Calculated properties

V₅Rh₄Pd in P4/mmm, Ni_{Rh} defect (site 1 of 2), 25% Ni doping by optB86b-vdW => density of electronic states g(E) within roughly 0.4 eV on either side of the Fermi level 1.116 states/eV per atom
C54 RuAl₂, Nb_{Ru} defect, 1/8 substitution by optPBE-vdW (remark: doubtful: the moment doesn't fit the electron count, so bands are partly filled on this k-mesh) => total spin moment per cell 1.73 μB, largest single-site spin moment (m_max) 0.565 μB